DFT results

compound	case	functional	remark	result
decomposition of surface-bound CH3CH2CH2CH3 to surface-bound CH3CH2CH2CH2 and hydrogen adatom on Rh(100)	-	RPBE//rev-vdW-DF2	the reactant is unbound in this method, so this means little	intrinsic activation energy of the surface step, from the adsorbed reactant 0.70 eV
Cl-precovered Ir(111) (7.8 × 10¹⁴ Cl cm⁻²): O2* → 2 O*	slab area 1.03 × 10⁻¹⁴ cm² per cell	r2SCAN+rVV10//rev-vdW-DF2	the same calculation in rev-vdW-DF2 missed its lab check on clean surfaces' barriers; the layer rearranges into a higher form than its reference, and a lower one may exist; the search may have missed a lower arrangement of the layer	intrinsic activation energy of the surface step, from the adsorbed reactant 0.25 eV; reverse activation barrier from the separately adsorbed products 1.79 eV; transition-state destabilization relative to the clean surface, both energies referenced to the gas (positive = less stable) 0.82 eV
CH3OH* → CH2OH* + H* on Mo(321) precovered with 7.2 Cl/nm²	slab area 1.11 × 10⁻¹⁴ cm² per cell	r2SCAN+rVV10//rev-vdW-DF2	the same calculation in rev-vdW-DF2 missed its lab check on clean surfaces' barriers	intrinsic activation energy of the surface step, from the adsorbed reactant 1.37 eV; reverse activation barrier from the separately adsorbed products 1.40 eV; saddle-point energy with respect to the gaseous reactant 0.22 eV; transition-state destabilization relative to the clean surface, both energies referenced to the gas (positive = less stable) 0.73 eV
CH2CCHNCH2* → CH2CCHNCH* + H* on θ-CuAl2(101) (Al/Cu-terminated)	-	rev-vdW-DF2	this method missed its lab check	intrinsic activation energy of the surface step, from the adsorbed reactant 1.08 eV; saddle-point energy with respect to the gaseous reactant -1.62 eV